Simulation summary

We ran HSE on Cu5In in C2/m ((001) biaxial strain, ε = -1.5%) and found that its mean atomic volume is 13 Å^3/atom. When ZrMoZn4 in F-43m (+1% biaxial strain in the (111) plane) is calculated with r²SCAN, the DOS near EF (about ±0.2 eV) is 0.422 states/eV per atom, the E_strain is 2.693 meV per atom and the mean biaxial stress (tension positive) is 2.791 GPa. We ran BLYP on FeMn2Pt2Ni4 in Immm (remark: not the ground state; doubtful: it includes the strain energy of another functional's geometry) and found that its heat of formation is -0.1 eV atom⁻¹. When ZnSnAsSb in Cc is calculated with PET-MAD-S 1.6 (machine-learned potential), the mean atomic volume is 28 Å^3/atom. When Fe3GaAl2 in P4/mmm ((001) biaxial strain, ε = -1.2%) is calculated with r²SCAN (remark: doubtful: it relaxed to a cell whose proportions differ from the given one's by over 8%), the mean atomic volume is 12 Å^3/atom. We ran PET-OMat-S (machine-learned potential) on Pt7Zn in Fm-3m and found that its shear modulus (VRH average) is 52.00 GPa, its VRH Young's modulus is 144.3 GPa, its C11 is 257.8 GPa, its C12 is 192.6 GPa, its C44 is 71.16 GPa and its Poisson's ratio (Hill) is 0.388. When CaMgAgEu in F-43m is calculated with LDA+U+SOC (remark: not the ground state), the magnetization M is 1.8 μB per atom. When FeNi3B2 in Fmm2 is calculated with r²SCAN-L (remark: not the ground state; doubtful: it includes the strain energy of another functional's geometry), the heat of formation is -0.2 eV atom⁻¹. When NbVN2 in Pmm2 (periodic 3/3 multilayer) is calculated with HSE, the calculated VBM–CBM gap is 0.0 eV. We ran SevenNet-l3i5 (machine-learned potential) on Sc2Ge in P63/mmc and found that its lowest zone-center optical phonon frequency (negative if imaginary) is 74.33 1/cm. We ran r²SCAN+SOC on vanadium aluminium carbide (V2AlC) in R-3m (lattice parameters set to Ti2AlC values) and found that its calculated VBM–CBM gap is 0.0 eV. Experiment gives unstrained V2AlC (MAX phase, P63/mmc) a band gap of 0 eV (a metal, no gap). When LaBiRuAlO6 in R3 (at a pressure of 3 GPa) is calculated with r²SCAN, the mean atomic volume is 12 Å^3/atom. We ran GGA-PBEsol on BeMgSe2 in I-42d (remark: without LO-TO splitting) and found that its top zone-centre optical mode is 507 1/cm. We ran PET-MAD-S 1.6 (machine-learned potential) on TiZrSn2Bi2 in P4mm and found that its mean atomic volume is 24 Å^3/atom. When CrGa2Se4 in P-3m1 (lattice parameters set to CrGa2S4 values) is calculated with r²SCAN+rVV10, the magnetization M is 0.5 μB per atom. We ran SOGGA on Ca2IrZn6 in P-3m1 and found that its heat of formation is -0.3 eV atom⁻¹.